Computed values

Crystal & Symmetry & Method & Result \\
\hline
Zn$_2$CrGe$_2$ & Imm2 & GGA-PBEsol & volume 16.1 Å³/atom \\
ordered W$_{0.75}$Mo$_{0.25}$Te$_2$ & Pm & DFT-LDA & density of states within about 0.4 eV of the Fermi level 0.318 states/eV per atom \\